Task: estimate the ωB97X-D3(BJ) result for the TaHBr4···GeH3Br product complex formed by gas-phase ligand exchange between TaBr5 and GeH4 (singlet).
Answer: Ta-Br bond length (bond that breaks during the reaction) 2.86 Å, Mayer bond order of the Ta–Br bond broken in the reaction 0.40, Ge-H bond length (bond that breaks during the reaction) 2.62 Å, Mayer bond order of the Ge–H bond broken in the reaction 0.03, r_Ta–H (bond formed during the reaction) 1.74 Å and MBO of the Ta–H bond that forms in the reaction 0.90

Q: What does ωB97X-D3(BJ) give for the transition state of the gas-phase protolysis TaBr5 + PH3 → Ta(PH2)Br4 + HBr (singlet path)?
A: The breaking tantalum–bromine bond distance is 2.87 Å, the MBO(Ta–Br) for the breaking bond is 0.47, the breaking hydrogen–phosphorus bond distance is 1.97 Å, the MBO(H–P) for the breaking bond is 0.23, the bond-forming Ta···P distance is 2.57 Å and the Mayer's bond order for the nascent tantalum-phosphorus bond is 0.93.